The (11-20) surface of GaIrBaO6 (P312, #149) (7.8 Å thin film) was studied in HSE06, where its calculated minimum direct band gap equals 1.077 eV. Pt substituting for Ir (next to 1 Co and 6 La) in La6Ir2CoAu (R3) (1 in 6) was studied in mBEEF, where its density of states N(E) averaged over approximately EF ± 0.4 eV equals 0.835 states/eV per atom. Within HSE06, substitutional titanium on the vanadium site (Ti_V) in VAgCs2S4 (Fddd, #70) (1/4 substitution) (remark: doubtful: it includes the strain energy of another functional's geometry) is found to have a substitution energy of 0.0 eV. The (11-20) surface of disodium peroxide (P6_3/mmc, #194) (5.5 Å thin film) was studied in PBEsol, where its surface energy equals 0.8 J m⁻². Within r²SCAN+SOC, Rb substituting for K in Bi2KCs5 (P-6m2) (substitution level 1/4) (remark: doubtful: it includes the strain energy of another functional's geometry) is found to have a substitution energy of 0.0 eV. Within rMS-RPBEl, Sn2CdZnPb4Te8 (I4/mmm, #139) (remark: doubtful) is found to have a density of states N(E) averaged over approximately EF ± 0.4 eV of 0.210 states/eV per atom. The (010) surface of Sn4Ni2Ca3 (C2/m, #12) (9.1 Å thin film) was studied in r²SCAN, where its surface energy equals 0.9 J m⁻². A neutral N-on-C antisite (site 2 of 2) in Tl2CN2 (P-1) (30-atom cell, from the pure elements) was studied in LDA (remark: doubtful: it includes the strain energy of another functional's geometry), where its formation energy E_f equals 1.2 eV. The (100) surface of Pt2AgGa2 (P4/mbm) (11.1 Å film) was studied in TASK, where its density of states N(E) averaged over approximately EF ± 0.2 eV equals 0.256 states/eV per atom. Within HSE06, Al5P2As2Sb (Cm, #8) is found to have a calculated maximum bandgap in the neighbourhood of the Fermi energy of 1.471 eV and a calculated electronic gap between occupied and empty levels of 1.471 eV. Substitutional chromium on the tungsten site (CrW) in a sheet of Mo2WS6 (1/4 substitution) was studied in r²SCAN, where its electron affinity χ equals 4.7 eV. Within BEEF-vdW, the (100) surface of silver indium disulfide (Pmn2_1, #31) (8.2 Å thin film) (remark: doubtful: it includes the strain energy of another functional's geometry) is found to have a surface energy of 0.3 J m⁻². The (110) surface of rock-salt GaN (Fm-3m) (10.5 Å film) was studied in WC (remark: doubtful: it includes the strain energy of another functional's geometry), where its surface energy equals 1.9 J m⁻². Within GAM, substitutional oxygen on the nitrogen site (ON) (site 1 of 3) in Nb5ZrN6 (P-6m2, #187) (1/24 substitution) is found to have a density of states N(E) averaged over approximately EF ± 0.4 eV of 0.261 states/eV per atom. GaAgCs2Cl6 (Fm-3m, #225) was studied in r²SCAN, where its ΔEf equals -1.6 eV atom⁻¹. Ta2Se (P4/nmm) was studied in rev-vdW-DF2, where its density of states N(E) averaged over approximately EF ± 0.4 eV equals 0.607 states/eV per atom. The (10-10) surface of Sn2In3PdCa3 (P-62m, #189) (13.1 Å thin film) was studied in r²SCAN+D3(BJ)-ATM, where its calculated Eg equals 0.0 eV. Within r²SCAN, the (001) surface of Ti2VGe6 (C222) (13.4 Å film) is found to have a density of states N(E) averaged over approximately EF ± 0.2 eV of 0.637 states/eV per atom. The (001) surface of GaKSe2 (C2/c, #15) (5.4 Å thin film) was studied in SCAN+rVV10 (remark: doubtful: it includes the strain energy of another functional's geometry), where its surface energy equals 0.4 J m⁻². Al2CuHf (P4/mmm, #123) was studied in SG4, where its density of states N(E) averaged over approximately EF ± 0.4 eV equals 0.372 states/eV per atom. The (010) surface of FeCo5Al6 (Cmmm) (6.0 Å film) was studied in LDA, where its calculated Eg equals 0.0 eV. Substitutional scandium on the silver site (ScAg) in chalcopyrite silver thioaluminate (I-42d, #122) (1/8 substitution) was studied in mBEEF, where its total magnetic moment per cell equals 1.923 μ_B and its maximum spin magnetic moment on a single atom equals 1.013 μ_B. Within SCAN, Si10C9Br (P3m1) (middle pair) (remark: doubtful: it includes the strain energy of another functional's geometry) is found to have a pair binding energy (negative = bound) of -0.848 eV. Within r²SCAN+D3(BJ), a sheet of HfZr2S3Se3 (R3) (3 layers) is found to have a cleaving energy of 0.4 J m⁻².